Computed values

At the transition-state theory on ωB97M-V//r²SCAN+rVV10 with a CCSD(T) cluster correction level, the reaction Si2H6(g) + H* → Si2H5* + H2(g) (exchange with a surface group; the molecule's Si atom gives one of its own H atoms to the leaving group, and takes the surface's) at a surface Si atom on H-covered Si(001)-2×1 (2.36 nm² cell) (remark: not checked against measurements) shows a log10 of the rate constant in s⁻¹ from the adsorbed state at 800 °C of 3.0 and a log10 of the rate constant in s⁻¹ from the adsorbed state at 1000 °C of 4.8.
According to r²SCAN on r²SCAN+rVV10 geometries, 2H-stacked MoS$_2$ (P63/mmc) in which tantalum substitutes for 4.17% of the molybdenum atoms (impurity density 7.7×10²⁰ cm⁻³) (bulk layered crystal, periodic array of neutral dopants, at the undoped r2SCAN+rVV10 lattice, no spin-orbit coupling) (remark: the same calculation in HSE06 missed its lab check) has an optical effective mass along c of the undoped host in the rigid-band approximation at the same hole concentration of 1.07 m₀ and a Drude optical mass transverse to c for the rigid valence bands of the undoped host with the same number of holes of 0.781 m₀.
According to PBEsol + Boltzmann transport with a constant mean free path, GeLi [I4$_1$/a, No. 88] (r2SCAN structure) (remark: the same calculation in r2SCAN missed its lab check; a component's sign depends on the scattering that is assumed) has an ordinary low-field Hall coefficient R$_H$ for B ∥ a at 295 K (negative for electrons) of -7.55 ×10⁻¹⁰ m³/C, an ordinary weak-field Hall coefficient at 295 K with the field along the c axis (negative for electron-like carriers) of -6.13 ×10⁻¹⁰ m³/C and a direction-averaged ordinary low-field Hall coefficient R$_H$ at 295 K (negative for electrons) of -7.08 ×10⁻¹⁰ m³/C.
At the r²SCAN level, a Ga atom (bonded to 6 O; to 5 O without the defect; 3.56 Å from the defect) at interstitial H (charge -1; as a hydroxyl; nearest metals Ga at 2.4 Å, Ga at 2.4 Å, Ga at 2.8 Å, Ga at 3.2 Å and Ga at 3.4 Å) in glassy Ga$_2$O$_3$ (remark: not checked against measurements; a learned potential made the glass; metals trap two of the electrons, and in HSE06 such forms are almost never as stable as charge +1; includes a lasting rearrangement of the glass; without the cell's charged background, about 0.2 eV higher per unit of positive charge; with the core hole its sign may differ) shows a Ga 1s binding energy shift in the initial-state approximation, relative to the Ga mean in the pristine film of -0.22 eV and an initial-state contribution to the Ga 1s binding energy shift, referenced to the same atom with no defect present of -0.52 eV.